DFT (r2SCAN) gives an O atom (bonded to 1 In and 2 Ga; to 1 In, 2 Ga and 1 Zn without the defect; 3.62 Å from the defect) at an O vacancy holding one H (charge +1; as H on metal; the missing O was bonded to 2 In and 2 Zn; nearest metals Zn at 1.7 Å, In at 2.3 Å, Zn at 2.4 Å, In at 2.8 Å and Zn at 4.3 Å) in amorphous InGaZnO4 of low density (5.24 g/cm³) (remark: such values missed their lab check; a learned potential made the glass; includes a lasting rearrangement of the glass) a ¹⁷O C_Q of 3.82 MHz and an EFG asymmetry parameter η of 0.42.

hybrid DFT (HSE06) gives Ir_Si in alpha-quartz silica (lowest-energy configuration for each charge state) (remark: the supercell may bias an open shell's anisotropy; not checked against measurements) an ε(0/-1) − E_VBM at ΔV/V = -1.5% (hydrostatic) of 4.412 eV, an ε(0/-1) − E_VBM at ΔV/V = +1.5% (hydrostatic) of 4.537 eV, an ε(0/-1) − E_VBM at -2% biaxial (001) strain of 4.283 eV, an ε(0/-1) − E_VBM at +2% biaxial (001) strain of 4.620 eV, a (0/-1) charge transition level above the VBM at -1% strain under uniaxial stress along [100], most favorable defect orientation of 4.446 eV and a (0/-1) charge transition level above the VBM at +1% strain under uniaxial stress along [100], most favorable defect orientation of 4.471 eV.